Al4CoLu (Cmcm, No. 63) by PBEsol → formation energy -0.5 eV per atom
Ag5In2Sn (I4/mmm) by r2SCAN → formation energy 0.1 eV per atom
ClF3Na2Pd (Amm2, No. 38) by PBEsol → formation energy -1.8 eV per atom
V5W2 (I4/mmm) by PET-OMat-S (machine-learned potential) → formation energy 0.0 eV per atom
Rh2Ga2Sn (P-3m1) by PBEsol → formation energy -0.5 eV per atom
thortveitite-type Mg2As2O7 (C2/m) by SOGGA (remark: doubtful: it includes the strain energy of another functional's geometry) → formation energy -1.9 eV per atom
MgPtAu6 (I4/mmm) by AM05 (remark: doubtful: it includes the strain energy of another functional's geometry) → formation energy -0.2 eV per atom
Cu2MgPbSe4 (I-4, No. 82) by r2SCAN → formation energy -0.6 eV per atom
Ru5Ni2Sn4 (P3m1) by PET-OMat-S (machine-learned potential) → formation energy 0.1 eV per atom
Ca2NbO4 (I4/mmm, No. 139) by HSE06 → formation energy -2.8 eV per atom
ordered Al0.75Ga0.25GeSe (C2/m, No. 12) by r2SCAN+D3(BJ) → formation energy -0.5 eV per atom
CrPt6Zr (P4/mmm, No. 123) by SevenNet-l3i5 (machine-learned potential) → formation energy -0.6 eV per atom